Computed values

compound	space group	case	theory	remark	result
WTi	Cmmm, no. 65	-2% (001) biaxial strain	GGA-PBEsol	without LO-TO splitting	highest zone-center phonon 247 cm-1
ordered Ge0.25Si0.75O2	P2/m, no. 10	+2% biaxial (010) strain at constant perpendicular cell length	HSE03	-	computed smallest direct gap 5.162 eV
Hf2CAl	Imm2	-	DFT-LDA	doubtful: it includes the strain energy of another functional's geometry	formation energy -0.28 eV/atom
PtNbSe4	P21/m, no. 11	-	rev-vdW-DF2	-	density 7.742 g/cm³; mean distance to the nearest neighbour 2.542 Å; lattice constant a 8.450 Å; lattice constant b 3.597 Å; lattice constant c 8.581 Å; β of the conventional cell 96.68 °
PbSnIn2Sr2	P3m1, no. 156	-	GGA-PBE	-	density 6.010 g/cm³; mean distance to the nearest neighbour 3.123 Å; lattice constant a 4.868 Å; mean distance from the Sn site to its 3 nearest neighbours 2.956 Å
Ni8PdPtFe2	P2/m, no. 10	+3% (001) biaxial strain	PET-OMat-S (machine-learned potential)	-	volume 12.3 Å³/atom
Cd6SeSTe4	P3, no. 143	[1-100] axis strained uniaxially by -2.4%	PET-OMAD-S (machine-learned potential)	-	volume 31.2 Å³/atom
Re2Se3Te	P3m1	-	PW91	-	density of states within about 0.4 eV of the Fermi level 0.774 states/eV per atom; largest spin moment on one atom 0.003 μB